According to Boltzmann equation in r2SCAN+rVV10, SiNCl in Pca21 has a mean relative phonon linewidth at 300 K (r2SCAN) of 0.8 %.
According to phonons alone in r2SCAN, at 300 K, barium copper arsenide (BaCu3As2) in C2/m has a r2SCAN electron mean free path at 300 K of 5.7 nm.
At the r2SCAN meta-GGA level, holmium gallium sulfide (Ho4GaS3) in Pm-3m shows a G-modulus of 59 GPa and a modulus of elasticity of 146 GPa.
At the the bands' velocities (r2SCAN, with PBEsol's spin-orbit correction) level, Hf4C3O in Cmmm shows a plasma frequency (r2SCAN, with any SOC correction) of 5.19 eV.
At the r2SCAN meta-GGA level, the Mo-Pd compound MoPd3 in Pmmn shows an average volume per atom of 14.8 Å^3/atom.
According to r2SCAN meta-GGA, the (201) surface plane of Th-Rh compound Th5Rh2 in C2/c has an E_surf of 1.23 J m-2.
At the a model fitted to full electron-phonon transport (PBEsol, on bands fitted to HSE06's, with spin-orbit coupling) level, CdI2-type SiS2 in P-3m1 shows a maximum power factor S²σ with holes as carriers of 24 μW/(cm K²).
At the r2SCAN meta-GGA level, zirconium tin antimonide (Zr3Sn4Sb2) in C2 shows a G-modulus of 64 GPa and a modulus of elasticity of 157 GPa.
According to r2SCAN meta-GGA, Bi2(SeO3)3 in P21/c has a K_0 of 29 GPa.
According to r2SCAN meta-GGA, Sc4Pt3Al16 in P4/mmm has an avg. imaginary dielectric constant from band-to-band transitions (800–2500 nm) of 31.4, a volume-normalized absorption cross-section of a small spherical particle in water, averaged over λ = 700–1350 nm of 3.7 μm² per μm³ and a volume-normalized absorption cross-section of a small spherical particle in water, averaged over λ = 400–700 nm of 11.8 μm² per μm³.
At the Boltzmann equation in r2SCAN+U level, magnesium vanadium oxide (Mg4VO5) in I4/m (remark: without scattering by spins) shows a lattice thermal conductivity along the least conductive direction at 300 K (BTE, r2SCAN+U) of 33.17 W m⁻¹ K⁻¹, a directionally averaged κ_L at 300 K (BTE, r2SCAN+U) of 33.60 W m⁻¹ K⁻¹ and an average lattice thermal conductivity at 300 K for a grain size of 50 nm (r2SCAN+U) of 14.8 W m⁻¹ K⁻¹.
According to r2SCAN meta-GGA, scandium boride (ScB4) in P4/mbm has an absorption length at 30.4 nm (TDDFT) of 8.6 nm, an absorption length at 58.4 nm (TDDFT) of 11.6 nm, a reflectance at a wavelength of 30.4 nm from time-dependent density functional theory of 3.15 % and a reflectance at a wavelength of 58.4 nm from time-dependent density functional theory of 19.2 %.
At the r2SCAN meta-GGA level, A15 Ta3Sn shows a G-modulus of 38 GPa and a modulus of elasticity of 106 GPa.
According to r2SCAN meta-GGA, the (111) surface plane of W-Rh compound WRh in Pmma has an E_surf of 2.95 J m-2.
According to HSE06 hybrid DFT, NaAs in P212121 has a total magnetic moment per atom of 0.00 μ_B/atom.
According to r2SCAN, harmonic, calcium bismuth fluoride (Ca2BiF) in P21/c has a r2SCAN wavenumber of the lowest Γ-point optical phonon (negative when imaginary) of 38 cm⁻¹, a largest vibrational wavenumber at the Brillouin-zone centre (r2SCAN, LO shift omitted) of 362 cm⁻¹, a r2SCAN frequency of the softest cell-doubling mode (imaginary shown as negative) of 27 cm⁻¹, a r2SCAN most negative phonon frequency (0 if no imaginary modes) of 0 cm⁻¹, a r²SCAN maximum phonon frequency ω_max of 370 cm⁻¹ and a first moment of the normalized r2SCAN phonon density of states of 168 cm⁻¹.